DFT results

r2SCAN meta-GGA run on orthorhombic iridium tin germanide (Ir₂SnGe) (space group Pmmn, No. 59) finished: bulk elastic modulus = 186 GPa
r²SCAN+U run on rhombohedral Ba₈Mn₃Os₄WO₂₄ (space group R-3m, No. 166) finished: bulk elastic modulus = 147 GPa
r2SCAN meta-GGA run on rhombohedral manganese gallium germanide (Mn₄Ga₃Ge) (space group R3, No. 146) finished: bulk elastic modulus = 76 GPa
r²SCAN+rVV10 run on tetragonal sodium gallium selenide (NaGaSe₂) (space group I4/mcm, No. 140) finished: bulk elastic modulus = 34 GPa